First-principles data

- La$_4$AsP$_2$Se (P2/m, no. 10): r2SCAN+rVV10 elastic constant (C44) 61.9 GPa, elastic constant (C55) 61.7 GPa, elastic constant (C66) 46.7 GPa, elastic constant (C15) -21.6 GPa, elastic constant (C25) 21.3 GPa, elastic constant (C35) -0.3 GPa
- C$_4$H$_6$CuO$_6$ (P2$_1$/c, no. 14): r2SCAN+rVV10 site moments (Cu) 0.72 μB